Compound & Case & Functional & Remark & Transition-state energy relative to the gas-phase reactant [eV] \\
\hline
surface reaction HCOOH_ads → COOH_ads + H_ads on Mo(110) with 4.5 × 10¹⁴ cm⁻² of preadsorbed N(CH3)2 & slab area 1.12 × 10⁻¹⁴ cm² per cell & RPBE//rev-vdW-DF2 & the layer rearranges into a higher form than its reference, and a lower one may exist; any barrier to entering the layer is left out & 0.68 \\
elementary step HCOOH* → HCOO* + H* on the Ru(0001) surface precovered by 1.3 chd nm⁻² & 1.59 nm² cell, chd: 1,3-cyclohexadiene & RPBE//rev-vdW-DF2 & the search may have missed a lower arrangement of the layer; any barrier to entering the layer is left out & 0.23 \\